Calculated properties

PET-OMAD-S (machine-learned potential) gives In₃P₂Sb (P3m1) a Voigt–Reuss–Hill shear modulus of 24.25 GPa, an isotropic Young's modulus in the Voigt–Reuss–Hill (VRH) scheme of 63.22 GPa, a stiffness matrix element C11 of 86.93 GPa, a stiffness matrix element C12 of 37.50 GPa, a stiffness matrix element C13 of 32.14 GPa and a stiffness matrix element C33 of 106.1 GPa.
PET-OMat-S (machine-learned potential) predicts that Ca₂PdIn (P4/mmm) (remark: doubtful: it relaxed to a cell whose proportions differ from the given one's by over 8%) has a Voigt–Reuss–Hill shear modulus of 20.51 GPa, an isotropic Young's modulus in the Voigt–Reuss–Hill (VRH) scheme of 52.97 GPa, a stiffness matrix element C11 of 71.70 GPa, a stiffness matrix element C12 of 28.42 GPa, a stiffness matrix element C13 of 32.46 GPa and a stiffness matrix element C33 of 53.13 GPa.
HSE predicts that In5Ga2P5As2 (R3m) (+0.75% biaxial strain in the (0001) plane) has a lowest zone-center optical phonon frequency (negative if imaginary) of 31.98 cm⁻¹.
r²SCAN gives Mg₂SnGeN₄ (Pmn2₁) a lattice constant a of 6.532 angstrom, a lattice constant b of 5.856 angstrom, a cell parameter along the c axis of 5.329 angstrom, a calculated density of 4.822 g cm⁻³, a mean nearest-neighbour (NN) spacing of 1.939 angstrom and a shortest Ge–X distance (X in the first shell) of 1.860 angstrom.
r2SCAN+rVV10 predicts that WOCl₄ (I4) (remark: without LO-TO splitting) has a top zone-centre optical mode of 821 cm⁻¹.
GGA-PBEsol predicts that In₂GaTe₂Se (P-3m1) ((11-20) plane strained biaxially by +1.5%) has an electron-phonon resistivity at 300 K of 27.3 μΩ·cm.
optB88-vdW gives Sn7C (Pm) a ΔH_f of 0.38 eV per atom.
GGA-PBEsol gives Lu₂ZnC (P6₃/mmc) a computed bandgap energy of 0.00 eV.